First-principles data

| compound | symmetry | case | functional | remark | net spin moment of the cell [μB] | largest spin moment on one atom [μB] |
|---|---|---|---|---|---|---|
| SrAlSiN3 | P21 | neutral point defect v_Si, 48-atom simulation cell | GAM | doubtful: the moment doesn't fit the electron count, so bands are partly filled on this k-mesh | 3.892 | 0.644 |